- F-modified Cu(111) (1.5 F nm⁻² added to the bare surface), recoil ejection of CuF from the surface, kick along the outward normal to the group CuF as a whole with ligands that it shared with its neighbours, which has 9 Cu-Cu and 2 F-Cu bonds to the surface and whose Cu lies 1.40 Å below the highest atom, 0.66 nm² cell at 0 K, one trajectory after a recoil of 5.423 eV: r²SCAN molecular dynamics (remark: may be off, as the trajectory didn't conserve energy well) surface-normal KE of CuF at 15.36 fs 4.82 eV, surface-normal KE of CuF at 30.81 fs 4.00 eV, surface-normal KE of CuF at 47.17 fs 3.27 eV, surface-normal KE of CuF at 66.33 fs 2.50 eV, surface-normal KE of CuF at 89.22 fs 1.78 eV, surface-normal KE of CuF at 115.37 fs 1.37 eV